Simulation summary

Q: What does HSE06 hybrid DFT give for Sc3SiC (Pm-3m, no. 221)?
A: The density of states N(E) averaged over approximately EF ± 0.4 eV is 0.373 states/eV per atom.

Q: What does N12-SX give for the (110) facet of Cs2CrF6 (Fm-3m, no. 225) (9.4 Å film)?
A: The calculated E_gap is 3.0 eV.

Q: What does r²SCAN+SOC give for the (0001) surface of Ti4Mo3 (R-3m) (12.8 Å film)?
A: The work function is 3.9 eV.

Q: What does MACE-MPA-0 (machine-learned potential) give for Mg3Y3Au2Ag (P-62m, no. 189)?
A: The isotropic shear modulus μ (Hill approximation) is 23.42 GPa, the aggregate Young's modulus Y (VRH) is 62.55 GPa, the C11 is 93.65 GPa, the C12 is 41.03 GPa, the C13 is 57.35 GPa and the C33 is 71.46 GPa.